Calculations on Ir₂ZnAl in #123 with DFT (r2SCAN) yield a compression modulus of 243 GPa.

Calculations on V₂₀PdSi₄C₇ in #35 with DFT (r2SCAN) yield a compression modulus of 240 GPa.

With r2SCAN+rVV10, we obtain for Y2MgTe4 in Fd-3m a compression modulus of 45 GPa.

Calculations on ZrPd₃ in #221 with DFT (r2SCAN) yield a compression modulus of 187 GPa.